HSE12s predicts that Co₃In₂O₈ [#12] has a highest spin moment of any atom of 0.294 μ_B.